Ti2Al (space group P63/mmc) | r²SCAN | real relative permittivity (n² − k²) at 633 nm: 4.7 | imaginary part of the dielectric constant at a wavelength of 633 nm: 24
K₃PmBi₂Se₆ (space group C2/m, monoclinic) | r2SCAN+rVV10 shifted to the HSE06 gap (remark: 4f levels left out) | theoretical blueshift of the absorption onset from the bandgap: 0.39 eV | optical absorption edge at 10 μm⁻¹ (direct transitions only): 3.04 eV | direct absorption coefficient at 589 nm: 0.00 per μm | ideal solar conversion efficiency of a 0.5 micron thick PV cell without phonon-assisted absorption: 4.7 %
C24H34O14 (space group P-1) | HSE06 | theoretical VBM–CBM gap: 5.01 eV
AgMg₂GeTe₄ (space group I4̄2m, tetragonal) | r2SCAN+rVV10 | E_form: -0.46 eV atom⁻¹
Sc(OH)I₂·5H₂O (space group P1̄, triclinic) | r2SCAN+rVV10 | bulk/shear modulus ratio: 2.61 | speed of longitudinal sound waves: 3.15 km/s | vt: 1.59 km/s | mean sound speed: 1.78 km/s | characteristic Debye temperature Θ: 226 K | minimum phonon thermal conductivity: 0.64 W/(m K)
Li2VO2F2 (space group Cm) | r2SCAN+U | electron occupation of the 3d subshell per vanadium atom: 3.0 | occupied V 3d band centre relative to the VBM: -3.77 eV | electron occupation of the 2p subshell per oxygen atom: 4.9 | occupied O 2p band centre relative to the VBM: -3.94 eV | electron occupation of the 2p subshell per fluorine atom: 5.8 | occupied F 2p band centre relative to the VBM: -4.86 eV
ordered AgGa₀.₅Al₀.₅S₂ (space group I4̄, tetragonal) | r2SCAN + SOC | valence-band spin splitting: 3 meV | spin-splitting coefficient αVB: 0.07 eV Å | conduction-band spin splitting: 0.00 meV
Sn2Te5 (space group C2/m) | r2SCAN+rVV10 | elastic stiffness C46: -6.9 GPa